DFT results

Compound & System & Theory & Einstein frequency along the stiffest axis (all other atoms fixed) [cm-1] & ν̃_E (intermediate-stiffness axis, all other atoms fixed) [cm-1] & Lowest vibrational wavenumber from the single-atom partial Hessian (all other atoms frozen) [cm-1] \\
\hline
2H-WSe$_{2}$ & O–P defect pair (O$_{Se}$–P$_{Se}$), 2H polytype, at the measured lattice, charge -1, C3v symmetry, atom: the defect's O, with 3 W as neighbours & r2SCAN meta-GGA & 531 & 470 & 467 \\
monoclinic ZrO$_{2}$ & N–Si defect pair (N$_{O}$–Si$_{Zr}$), charge -1, at a 4-fold site of O, C1 symmetry, atom: the defect's N, with 1 Si, 3 Zr and 4 O as neighbours & r2SCAN meta-GGA & 705 & 503 & 485 \\